First-principles data

r2SCAN on HSE06 geometries run on AlN, vacancy–yttrium complex (V_N–Y_Al), charge -2, spin 1/2, about Cs symmetry, nucleus: N with 4 Al at 1.88 to 1.90 Å, 6.43 Å from the atom with the most spin, mean of 2 alike (remark: in a test radical the isotropic part was over 25% off the all-electron value) finished: isotropic hyperfine parameter A_iso of ¹⁴N = 2.17 MHz, dipolar hyperfine coupling T of ¹⁴N (A∥ = A_iso + 2T) = 0.19 MHz